First-principles data

compound	case	theory	remark	result
CO2 adsorbed on Ti5Si3(0001) exposing both Si and Ti atoms	-	rev-vdW-DF2	the program warned about an electronic state	d(O_ads–Ti_surf), shortest 2.04 Å; d(C_ads–Ti_surf), shortest 2.13 Å; O–C bond distance in the adsorbate 1.28 Å
HCOOH adsorbed on fluorinated anatase TiO2(101), with 5.2 terminal F and 5.2 bridging F per nm²	coverage 0.86 per nm², intact	r2SCAN+rVV10	-	length of the shortest adsorbate-to-surface O-Ti bond 2.19 Å; minimum H-bond length, adsorbate O-H···F (H···acceptor distance) 1.78 Å; largest C-O bond length change, adsorbed minus free molecule -0.047 Å; largest O-H bond length change, adsorbed minus free molecule 0.016 Å; largest C-H bond length change, adsorbed minus free molecule -0.006 Å
RuO4 adsorbed on bare Ti(0001)	coverage 0.84 per nm², intact	r2SCAN+rVV10	partly dissociated, with a bond stretched by over 18%; the slab's magnetism is unchecked; the slab's magnetism is probably much exaggerated; at best metastable, as a reacted form is lower in r2SCAN+rVV10	length of the shortest adsorbate-to-surface O-Ti bond 1.98 Å; largest Ru-O bond length change, adsorbed minus free molecule 0.406 Å